Calculated properties

orthorhombic AgAlCuPt (Pmmm, No. 47); GGA-PBEsol; B0 171 GPa
CaBiPO6 (P312); SevenNet-0 (machine-learned potential); B0 107 GPa
hexagonal AuGaNiSc (P6_3mc, No. 186); PET-OMat-S (machine-learned potential); B0 117 GPa
tetragonal Co3Ta (I4/mmm, No. 139), cell parameters taken from TaIr3; GGA-PBEsol; B0 65 GPa
rhombohedral Hf2Ni3Y2 (R-3m, No. 166); SevenNet-0 (machine-learned potential); B0 78 GPa
tetragonal NiPdSi (P4/nmm, No. 129); MACE-MPA-0 (machine-learned potential); B0 152 GPa
rhombohedral Ni2O6ScTa (R3, No. 146); CHGNet 0.3.0 (machine-learned potential); B0 135 GPa
cubic AgBaPt4 (F-43m, No. 216); GGA-PBEsol; B0 151 GPa
rhombohedral CaCl6Sn (R-3, No. 148); HSE; B0 18 GPa
rhombohedral CdCr2GeO6 (R3, No. 146), cell parameters taken from CdCr2SnO6; r²SCAN; B0 157 GPa
BaB6 (Pm-3m); PET-OMat-S (machine-learned potential); B0 127 GPa
orthorhombic Al4CuIr2Ni (Amm2, No. 38); r²SCAN; B0 198 GPa
monoclinic ordered Ba0.5Ca0.5Cu2O3 (P2_1/m, No. 11); r²SCAN; B0 58 GPa
tetragonal CuFePd6 (P4/mmm, No. 123); GGA-PBEsol; B0 197 GPa
monoclinic Al5IrTi2 (C2/m, No. 12); HISS; B0 147 GPa
trigonal N2Na2Ti (P-3m1, No. 164), cell parameters taken from Cu2TiN2; r²SCAN (remark: doubtful: the result may have an error that comes from the set-up or the analysis); B0 107 GPa
orthorhombic HgMg2S2Te (Cmc2_1, No. 36); PET-OMat-S (machine-learned potential); B0 45 GPa
orthorhombic Mo3Pd5 (Pmm2, No. 25); PET-OMat-S (machine-learned potential); B0 186 GPa
SrY3Mg4 (P4/mmm); HSE; B0 36 GPa
rhombohedral ordered Hg0.75Mg0.25S0.25Te0.75 (R3m, No. 160); SG4; B0 42 GPa
cristobalite-like germanium diselenide (I-42d, No. 122); PET-MAD-S 1.6 (machine-learned potential); B0 21 GPa
tetragonal AlCdZr2 (P4/mmm, No. 123), cell parameters taken from Zr2ZnAl; SevenNet-l3i5 (machine-learned potential) (remark: doubtful: it relaxed to a cell whose proportions differ from the given one's by over 8%); B0 153 GPa
orthorhombic CuPt (Pmmn, No. 59); PET-OMAD-S (machine-learned potential); B0 204 GPa
monoclinic FeIrZn4 (C2/m, No. 12); r²SCAN; B0 155 GPa